We ran MACE-MPA-0 (machine-learned potential) on Pd3Rh (Pm-3m) and found that its E$_{form}$ is 0.07 eV per atom. When RhAlBr$_6$ (C2) is calculated with PET-OMat-S+D3(BJ) (machine-learned potential), the average volume per atom is 26.4 Å³ per atom. When Zr$_2$VZn (P4/mmm) (lattice fixed to that of Ti$_2$VZn) is calculated with DFT (r2SCAN), the mean NN distance is 2.698 Å and the mean distance between the zirconium site and the 14 closest atoms is 2.887 Å. We ran hybrid DFT (HSE06) on zinc blende CdS (F$\bar{4}$3m) (+2.4% [111] uniaxial strain) and found that its theoretical lowest direct bandgap is 1.723 eV. In the lab, unstrained CdS (zincblende, F-43m) shows a band gap of 2.4 eV (300 K, direct). When Cu$_2$Ga$_2$Se$_3$S (C2) (P = 1 GPa) is calculated with DFT (r2SCAN), the softest optical mode frequency at q = 0 (negative if unstable) is 66.25 1/cm. We ran r2SCAN+D3(BJ)-ATM on Li$_2$Al$_2$SSe$_3$ (C2) and found that its ⟨ε$_∞$⟩ is 4.436 and its long-wavelength refractive index n$_∞$ averaged over polarisation directions is 2.106. When ScSb$_2$Se$_3$SBr (Cm) is calculated with r2SCAN+D3(BJ)-ATM (remark: doubtful: it includes the strain energy of another functional's geometry), the E$_{form}$ is -0.96 eV per atom. We ran DFT (r2SCAN) on Pd6CuAu2Zn3 (Cmmm) and found that its E$_{form}$ is -0.39 eV per atom. When TiMoS$_4$ (R3m) is calculated with HSE06+D3(BJ), the DOS near E$_F$ (about ±0.2 eV) is 0.153 states/eV per atom. We ran PET-MAD-S 1.6 (machine-learned potential) on ZnCd$_5$S$_2$Te$_4$ (P3m1) and found that its bulk modulus B$_0$ is 45 GPa. We ran DFT (PBEsol) on Mg$_3$P$_2$ (P$\bar{3}$m1) (remark: without LO-TO splitting) and found that its ω$_{max}$(Γ) is 339 1/cm. When VMo$_2$W$_3$ (P4/mmm) (lattice fixed to that of VNb$_2$W$_3$) is calculated with DFT (r2SCAN) (remark: without LO-TO splitting), the ω$_{max}$(Γ) is 304 1/cm.